| Crystal | Space group | System | Theory | Remark | Result |
|---|---|---|---|---|---|
| WSSe | - | 2D sheet | PBEsol | - | mean distance to the nearest neighbour 2.455 Å; height between the outermost atoms 3.338 Å; lattice constant a 3.175 Å; mean distance from the W site to its 6 nearest neighbours 2.481 Å |
| Sn3Pb3STe5 | Pmmm | under uniaxial strain of +1.5% in the [001] direction, other dimensions fixed | r2SCAN | - | mean distance to the nearest neighbour 3.159 Å; shortest distance from Te to its first shell of neighbours 3.192 Å; longest distance from Te to its first shell of neighbours 3.300 Å |
| Mo3S4Te2 | - | 2D sheet, ε = +1.6% along the shortest lattice translation, zero transverse strain | PBEsol | - | mean distance to the nearest neighbour 2.457 Å; height between the outermost atoms 3.501 Å; shortest distance from Mo to its first shell of neighbours 2.372 Å; longest distance from Mo to its first shell of neighbours 2.702 Å |
| ZrHfO4 | I-4m2 | in the HfTiO4 lattice | PBEsol | - | mean distance to the nearest neighbour 1.987 Å; mean distance from the Zr site to its 6 nearest neighbours 2.024 Å |
| CuGaW2O8 | C2/c | +2% biaxial strain in the (100) plane, other dimensions held | r2SCAN | - | mean distance to the nearest neighbour 1.895 Å; shortest distance from W to its first shell of neighbours 1.813 Å; longest distance from W to its first shell of neighbours 2.220 Å |
| MoWNb2S8 | P-6m2 | under uniaxial strain of +1% in the [11-20] direction, other dimensions fixed | rev-vdW-DF2 | - | mean distance to the nearest neighbour 2.443 Å; shortest distance from Mo to its first shell of neighbours 2.425 Å; longest distance from Mo to its first shell of neighbours 2.432 Å |
| ZnSnSSe | - | 2D sheet | PBEsol | - | mean distance to the nearest neighbour 2.400 Å; height between the outermost atoms 2.614 Å; lattice constant a 3.923 Å; lattice constant b 4.580 Å; mean distance from the Zn site to its 3 nearest neighbours 2.318 Å |
| TaSi2 | I4/mmm | on the lattice of WSi2 | PBE | - | mean distance to the nearest neighbour 2.609 Å; mean distance from the Ta site to its 10 nearest neighbours 2.634 Å |
| MnNbCl6 | P-31m | on the lattice of MnNbBr6 | rev-vdW-DF2 | - | mean distance to the nearest neighbour 2.438 Å; mean distance from the Cl site to its 2 nearest neighbours 2.479 Å |
| ScAsO4 | I-4 | - | PBE | doubtful | mean distance to the nearest neighbour 1.742 Å |
| TiSiO4 | F-43m | +3.6% [110]/[001] shear strain | PBE | - | mean distance to the nearest neighbour 1.659 Å; shortest distance from Si to its first shell of neighbours 1.631 Å; longest distance from Si to its first shell of neighbours 1.634 Å |
| AgAsS | Pnma | in the CuAsS lattice | PBE | - | mean distance to the nearest neighbour 2.313 Å; mean distance from the Ag site to its 4 nearest neighbours 2.546 Å |